Simulation summary

With harmonic transition-state theory on rev-vdW-DF2, we obtain for CH* -> C* + H* on Si-terminated CoSi2(111) (remark: this method missed its lab check on barriers; the surface itself rearranges) a log₁₀ of the forward rate constant kf (s⁻¹) at 200 °C of 1.2, a log₁₀ of the forward rate constant kf (s⁻¹) at 300 °C of 3.4, a log₁₀ of the forward rate constant kf (s⁻¹) at 400 °C of 4.9 and a log10 of the reverse rate constant in s⁻¹ at 300 °C, per site at unit coverages of 7.5.